DFT results

[r2SCAN meta-GGA] Ag5PS4ICl in Pm, No. 6 (remark: doubtful: it includes the strain energy of another functional's geometry): excess enthalpy over a mechanical mixture of Amm2 Ag5PS4Cl2 and Amm2 Ag5PS4I2 = -3.241 meV/atom